Computed values

regular Si atom (as a self-trapping site) near the interface of La-doped HfO2/SiO2 on Si(001), depth 0.3 Å into a-HfO2 from the second SiO2–HfO2 interface (interface 3), bonded to 5 O
functional: DFT-r2SCAN
remark: one site in one model; shallow levels aren't counted; a lower state of another sort isn't counted
Fermi-level-independent charge state within the band gap of Si: 0.00 e